Calculated properties

Formula, Case, Functional, Remark, Transition-state energy E_TS referenced to the isolated neutral passivated dangling bond and H2O(g) [eV]
"silicon dangling bond with two Si neighbors and one O neighbor, near the interface between Si(001) and HfO2", "0.4 Å into the Si from interface 1, the upper (001) face of Si against HfO2, total charge 0, reaction: Si-F + H2O → Si-OH + HF", HSE06, "one path at one site in one model; an end point may not be fully relaxed; more than one step, with one saddle converged; not checked against measurements", 0.87